## low quartz (silicon(IV) oxide), Au-for-Si substitution, lowest formation energy configuration for each q
HSE06 results
remark: the supercell may bias an open shell's anisotropy; not checked against measurements
hydrostatic strain-induced shift in formation energy for charge state q = +1 at ΔV/V = -1.5%, with E$_F$ at the valence band maximum: 56 meV
hydrostatic strain-induced shift in formation energy for charge state q = +1 at ΔV/V = +1.5%, with E$_F$ at the valence band maximum: -42 meV
formation enthalpy change of the defect in charge state +1 with -2% equibiaxial strain in the (001) plane, Fermi energy at the valence-band edge: 55 meV
formation enthalpy change of the defect in charge state +1 with +2% equibiaxial strain in the (001) plane, Fermi energy at the valence-band edge: 1 meV
ΔE$_{form}$ (-1% strain, uniaxial stress ∥ [100], q = +1, E$_F$ at VBM, most stable orientation): -28 meV
ΔE$_{form}$ (+1% strain, uniaxial stress ∥ [100], q = +1, E$_F$ at VBM, most stable orientation): -23 meV